{"compound": "As7 B2 Ga1 In4", "space_group": "Imm2, No. 44", "system": "neutral In vacancy (site 1 of 2), 28-atom cell, from the pure elements", "method": "r²SCAN+rVV10", "formation energy [eV]": 2.72}
{"compound": "Zr-Ir-Ga compound Zr4IrGa", "space_group": "P4/mcc, No. 124", "system": "neutral Zr-on-Ir antisite, 24-atom cell, from the pure elements", "method": "rev-vdW-DF2", "remark": "doubtful: it includes the strain energy of another functional's geometry", "formation energy [eV]": 2.84}
{"compound": "copper antimonide Cu11Sb3", "space_group": "Pm, No. 6", "system": "neutral Cu-on-Sb antisite (site 1 of 3), 28-atom cell, Cu-rich", "method": "PBEsol", "formation energy [eV]": 0.28}
{"compound": "Mo2Se3Te", "space_group": "R3m", "system": "neutral Mo-on-Te antisite, 24-atom cell, from the pure elements", "method": "r²SCAN", "remark": "doubtful: it includes the strain energy of another functional's geometry", "formation energy [eV]": 3.91}
{"compound": "ordered ZrPdAgIn0.5Al0.5", "space_group": "P-4m2, No. 115", "system": "neutral Al vacancy, 32-atom cell, from the pure elements", "method": "PBEsol", "formation energy [eV]": 2.88}
{"compound": "ordered Cd0.625Zn0.375Se", "space_group": "P3m1, No. 156", "system": "neutral Se vacancy (site 4 of 8), 48-atom cell, from the pure elements", "method": "r²SCAN+rVV10", "remark": "doubtful: it includes the strain energy of another functional's geometry", "formation energy [eV]": 3.05}
{"compound": "cadmium mercury selenide Cd2HgSe3", "space_group": "R3, No. 146", "system": "neutral Cd-on-Hg antisite (site 2 of 2), 24-atom cell, from the pure elements", "method": "PBEsol", "formation energy [eV]": -0.74}
{"compound": "La2 N6 P2 Sr1", "space_group": "P-1, No. 2", "system": "neutral La vacancy, 33-atom cell, from the pure elements", "method": "PBEsol", "formation energy [eV]": 6.74}
{"compound": "ordered CdS0.375Se0.375Te0.25", "space_group": "Pm, No. 6", "system": "neutral Se vacancy (site 1 of 2), 32-atom cell, from the pure elements", "method": "vdW-DF2", "remark": "doubtful: it includes the strain energy of another functional's geometry", "formation energy [eV]": 1.44}
{"compound": "lanthanum palladium germanide La3PdGe3", "space_group": "Imm2, No. 44", "system": "neutral Pd vacancy, 35-atom cell, from the pure elements", "method": "PBEsol", "formation energy [eV]": 1.78}
{"compound": "rubidium manganese oxide RbMnO2", "space_group": "P-1, No. 2", "system": "neutral O vacancy (site 6 of 6), 24-atom cell, from the pure elements", "method": "HSE06", "remark": "not the ground state; doubtful: the run may have ended in a false, metastable or unconverged electronic or spin state", "formation energy [eV]": 4.22}
{"compound": "copper indium gallium oxide CuInGa4O8", "space_group": "F-43m, No. 216", "system": "neutral O vacancy (next to 3 Ga and 1 In), 28-atom cell, from the pure elements", "method": "PBEsol", "formation energy [eV]": 3.82}
{"compound": "Sc2FeAl4Si2", "space_group": "I4/mmm", "system": "neutral Ar interstitial, 36-atom cell, from the pure elements", "method": "r²SCAN", "formation energy [eV]": 6.60}
{"compound": "zinc vanadium manganese oxide Zn2V3MnO8", "space_group": "C2/m, No. 12", "system": "neutral vanadium vacancy (site 1 of 2), 28-atom cell, from the pure elements", "method": "PBEsol", "formation energy [eV]": 2.70}
{"compound": "Ge1 O6 Pd2", "system": "neutral O vacancy (next to 1 Ge and 2 Pd) in a sheet, 27-atom cell, from the pure elements", "method": "HSE06", "formation energy [eV]": 2.04}
{"compound": "AgBSe2", "system": "neutral Ag-on-Se antisite (3-fold site) in a sheet, 32-atom cell, from the pure elements", "method": "LDA", "remark": "doubtful: it includes the strain energy of another functional's geometry", "formation energy [eV]": 2.80}
{"compound": "Bi1 H1 O6 Se2", "system": "neutral O vacancy (site 5 of 6) in a sheet, 30-atom cell, from the pure elements", "method": "HSE06", "formation energy [eV]": 2.26}
{"compound": "Nb-W-Mo compound NbW6Mo", "space_group": "P4/mmm, No. 123", "system": "neutral Mo-on-Nb antisite, 32-atom cell, from the pure elements", "method": "PET-OMAD-S (machine-learned potential)", "formation energy [eV]": 0.18}
{"compound": "silver manganese bromide AgMnBr3", "space_group": "C2/m, No. 12", "system": "neutral Mn-on-Ag antisite, 30-atom cell, from the pure elements", "method": "rev-vdW-DF2", "remark": "doubtful: it includes the strain energy of another functional's geometry", "formation energy [eV]": 0.87}
{"compound": "potassium vanadium antimonide (KV3Sb5)", "space_group": "P6/mmm, No. 191", "system": "neutral vanadium vacancy, 27-atom cell, from the pure elements", "method": "HSE06", "remark": "doubtful: it includes the strain energy of another functional's geometry", "formation energy [eV]": 1.60}
{"compound": "La2Ir", "space_group": "P-3m1", "system": "neutral La interstitial, 27-atom cell, La-rich", "method": "PBEsol", "formation energy [eV]": 1.56}
{"compound": "lead tin sulfide PbSn2S3", "space_group": "P-1, No. 2", "system": "neutral S vacancy (site 1 of 3), 36-atom cell, from the pure elements", "method": "LDA", "remark": "doubtful: it includes the strain energy of another functional's geometry", "formation energy [eV]": 2.17}
{"compound": "SiBiTe3", "system": "neutral Te-on-Bi antisite in a sheet, 30-atom cell, from the pure elements", "method": "PBEsol", "remark": "doubtful", "formation energy [eV]": 1.61}
{"compound": "Sr2Pd4AuGa3", "space_group": "P-4m2", "system": "neutral Sr vacancy, 30-atom cell, from the pure elements", "method": "r²SCAN", "formation energy [eV]": 3.44}
{"compound": "Sr-Mg-Zn compound Sr5MgZn2", "space_group": "Fmmm, No. 69", "system": "neutral Mg-on-Zn antisite, 32-atom cell, from the pure elements", "method": "r²SCAN+SOC", "remark": "doubtful: it includes the strain energy of another functional's geometry", "formation energy [eV]": 0.45}
{"compound": "tungsten diboride (WB2)", "space_group": "R-3m, No. 166", "system": "neutral B vacancy, 36-atom cell, B-rich", "method": "r²SCAN+rVV10", "formation energy [eV]": 3.81}
{"compound": "potassium thorium copper sulfide KThCuS3", "space_group": "Cmcm, No. 63", "system": "neutral S vacancy (5-fold site), 36-atom cell, from the pure elements", "method": "MACE-MPA-0 (machine-learned potential)", "formation energy [eV]": 3.77}
{"compound": "Pt-Pd-Bi compound PtPd14Bi", "space_group": "Amm2, No. 38", "system": "neutral Pd vacancy (site 2 of 7), 32-atom cell, from the pure elements", "method": "vdW-DF-C09", "remark": "doubtful: it includes the strain energy of another functional's geometry", "formation energy [eV]": 1.54}
{"compound": "Ga4 N3 P1", "space_group": "R3m, No. 160", "system": "neutral Ga vacancy (site 2 of 4), 32-atom cell, from the pure elements", "method": "r²SCAN", "formation energy [eV]": 4.92}
{"compound": "Nb-In compound Nb2In", "space_group": "I4/mmm, No. 139", "system": "neutral In vacancy, 27-atom cell, Nb-rich", "method": "SG4", "remark": "doubtful: it includes the strain energy of another functional's geometry", "formation energy [eV]": 3.62}
{"compound": "zirconium titanium carbide ZrTi5C6", "space_group": "P-3m1, No. 164", "system": "neutral Ti vacancy (site 3 of 3), 48-atom cell, from the pure elements", "method": "HSE06", "remark": "doubtful: it includes the strain energy of another functional's geometry", "formation energy [eV]": 10.59}
{"compound": "ordered Cd0.5Zn0.5Se0.875Te0.125", "space_group": "Pm, No. 6", "system": "neutral Se vacancy (site 5 of 7), 32-atom cell, from the pure elements", "method": "PBEsol", "formation energy [eV]": 2.64}